DFT results

crystal; system; theory; remark; ⁶⁷Zn quadrupolar coupling constant C_Q [MHz]
amorphous InGaZnO4 of low density (5.53 g/cm³); "Zn atom (bonded to 3 O; to 4 O without the defect; 1.99 Å from the defect) at an O vacancy (charge 0; the missing O was bonded to 1 In, 1 Ga and 2 Zn; nearest metals In at 1.9 Å, Zn at 2.0 Å, Zn at 2.2 Å, Ga at 2.3 Å and Zn at 3.6 Å)"; HSE06 on r²SCAN geometries; "such values missed their lab check; a learned potential made the glass"; 27.9
amorphous In-Zn oxide (In:Zn = 1:3); "Zn atom (bonded to 3 O; to 4 O without the defect; 1.61 Å from the defect) at an O vacancy (charge 0; the missing O was bonded to 1 In and 3 Zn; nearest metals Zn at 1.6 Å, Zn at 1.8 Å, In at 1.9 Å, Zn at 3.1 Å and Zn at 3.2 Å)"; LAK on r²SCAN geometries; "such values missed their lab check; a learned potential made the glass; it may ionize in a larger cell"; 25.3